DFT results

formula & theory & remark & density [g/cm³] & mean coordination & mean bond length [Å] & formation energy [eV/atom] \\
\hline
melt-quenched amorphous Zr–Cu (80 at.% Zr and 20 at.% Cu) & r2SCAN & a learned potential made the glass & 6.789 & 12.2 & 3.090 & 0.0447 \\